Computed values

According to PBE, In2 Lu3 Pt3 Sn1 (Amm2) (remark: doubtful: the cell and its end members may not have kept one structure) has an energy relative to the composition-weighted average of LuPtSn and LuPtIn in their P6̄2m forms of -6.288 meV per atom.